Calculated properties

r2SCAN+rVV10 gives inverse perovskite Ca3SnO (at the lattice parameters of Ca3PbO) (remark: doubtful: the gap is so narrow that the bands may be crossed or inverted) a theoretical minimum direct energy gap of 0.126 eV.